First-principles data

| Formula | Functional | Remark | Activation barrier from the separately adsorbed reactants [eV] |
|---|---|---|---|
| surface reaction TiBr$_2$(ads) + H(ads) → TiBr(ads) + HBr(ads) on Si-terminated C49 TiSi$_2$(021) (a < c < b setting) | r²SCAN+rVV10//rev-vdW-DF2 | the same calculation in rev-vdW-DF2 missed its lab check | 1.71 |
| reaction CoHCl* + H* → CoCl* + H$_2$* on the Co(0001) surface | rev-vdW-DF2 | this method missed its lab check; only an estimate, as no saddle converged | 1.07 |
| reaction CH$_3$N(C)CH$_3$* + O* → CH$_3$N(C)CH$_2$* + OH* on the Ru(0001) surface | rev-vdW-DF2 | this method missed its lab check | 1.69 |
| step from cyclo[CCH$_2$CH$_2$CHCHCH$_2$CHCH]* and O* (initial state) to cyclo[CCCH$_2$CH$_2$CHCHCH$_2$CH]* and OH* (final state) on the Rh(211) facet | r²SCAN+rVV10//rev-vdW-DF2 | the same calculation in rev-vdW-DF2 missed its lab check; the slab's lower magnetic state isn't used | 1.13 |
| reaction Ir(C2H4)2(Cp)* + O* → Ir(C2H4)2* + cyclo[CH(O)CHCHCHCH]* on Ir(111) | RPBE//rev-vdW-DF2 | only an estimate, as no saddle converged | 1.07 |
| reaction Al(C$_2$H$_5$)* + H* → Al* + C$_2$H$_6$* on Al/Co-terminated CoAl(110) | RPBE//rev-vdW-DF2 | - | 2.03 |
| step Al(CH$_3$)(ad) + H(ad) → CH$_4$(ad) + Al(ad) on the Mo (321) facet | optB88-vdW//rev-vdW-DF2 | the same calculation in rev-vdW-DF2 missed its lab check; a lower path, on which other bonds change too, may exist | 1.88 |
| adsorbed CoH(PF$_3$)$_4$ + adsorbed H → adsorbed Co(PF$_3$)$_4$ + adsorbed H$_2$ on Si-terminated CoSi$_2$(111) | optB88-vdW//rev-vdW-DF2 | the same calculation in rev-vdW-DF2 missed its lab check; probably too high; only an estimate, as no saddle converged | 1.47 |
| reaction CCCHCHCHO* + O* → CCCHCCHO* + OH* on the Cu(111) surface | rev-vdW-DF2 | this method missed its lab check | 0.81 |
| conversion of Ru(CH3CH(CH2)CH3)Cl3* + H* to RuCl3* + CH3CH(CH3)CH3* over the Al-terminated (100) surface of RuAl | r²SCAN+rVV10//rev-vdW-DF2 | the same calculation in rev-vdW-DF2 missed its lab check; a lower minimum lies just before the saddle | 0.35 |
| reaction Ir(Cp)* + H* → Ir* + CpH* on Al/Ir-terminated IrAl(110) | RPBE//rev-vdW-DF2 | only an estimate, as no saddle converged | 3.12 |
| conversion of adsorbed Al(C$_2$H$_5$)$_3$ and adsorbed RhCl(CO)$_2$ into adsorbed Al(C$_2$H$_5$)$_3$Cl and adsorbed Rh(CO)$_2$ on Al/Rh-terminated RhAl(110) | r²SCAN+rVV10//rev-vdW-DF2 | the same calculation in rev-vdW-DF2 missed its lab check; a lower path, on which other bonds change too, may exist | 0.36 |
| reaction of adsorbed AlF with adsorbed H to form adsorbed Al and adsorbed HF on Al-terminated Al$_3$Ti(110) | rev-vdW-DF2 | this method missed its lab check; a lower path, on which other bonds change too, may exist | 2.09 |
| *Sc(CH$_3$)I$_2$ + *H → *ScI$_2$ + *CH$_4$ on the mixed Al/Sc-terminated Al$_3$Sc(111) surface | r²SCAN+rVV10//rev-vdW-DF2 | the same calculation in rev-vdW-DF2 missed its lab check; the saddle is only one stage's, and another may be higher; DFT didn't follow the whole path | 0.89 |
| adsorbed NbBr$_2$ + adsorbed H → adsorbed NbBr + adsorbed HBr on Si-terminated NbSi$_2$(10-12) | optB88-vdW//rev-vdW-DF2 | the same calculation in rev-vdW-DF2 missed its lab check; the surface itself rearranges | 1.83 |
| reaction Mo(Cp)* + H* → Mo* + CpH* on Si-terminated hexagonal MoSi2(10-11) | r²SCAN+rVV10//rev-vdW-DF2 | the same calculation in rev-vdW-DF2 missed its lab check; only an estimate, as no saddle converged | 3.37 |
| the reaction C2H2* + O* → CHC* + OH* on W(110) | optB88-vdW//rev-vdW-DF2 | the same calculation in rev-vdW-DF2 missed its lab check | 1.97 |
| the reaction RhCl3* + SiH3* → RhCl2* + SiH3Cl* on Si-terminated MnP-type RhSi(011) (axes b < a < c) | rev-vdW-DF2 | this method missed its lab check; further bonds break past the saddle; the top lies below the separated reactants or products | 0.17 |
| NH$_2$* + O* → NH* + OH* on Ru/Si-terminated CsCl-type RuSi(110) | optB88-vdW//rev-vdW-DF2 | the same calculation in rev-vdW-DF2 missed its lab check; a lower minimum lies just before the saddle | 0.80 |
| the reaction NH* + O* → OH* + N* on Al/Ni-terminated NiAl(110) | rev-vdW-DF2 | this method missed its lab check | 1.64 |
| reaction Si3H8* + Cl* → SiH3SiH2SiH2* + HCl* on Ni/Si-terminated NiSi(010) (axes b < a < c) | optB88-vdW//rev-vdW-DF2 | the same calculation in rev-vdW-DF2 missed its lab check; an adsorbate has partly split | 1.33 |
| SiF_ads + H_ads -> HF_ads + Si_ads on TaSi$_2$(10-12) (Si-terminated) | RPBE//rev-vdW-DF2 | - | 2.09 |
| reaction CHC* + O* → C2* + OH* on the Pt(111) surface | r²SCAN+rVV10//rev-vdW-DF2 | the same calculation in rev-vdW-DF2 missed its lab check | 1.63 |
| reaction Ti(CH3CH(CH3)O)3(NH2)* + H* → Ti(CH3CH(CH3)O)2(NH2)* + CH3CH(CH3)OH* on N/Ti-terminated TiN(100) | r²SCAN+rVV10//rev-vdW-DF2 | the same calculation in rev-vdW-DF2 missed its lab check; the saddle is only one stage's, and another may be higher; DFT didn't follow the whole path | 2.21 |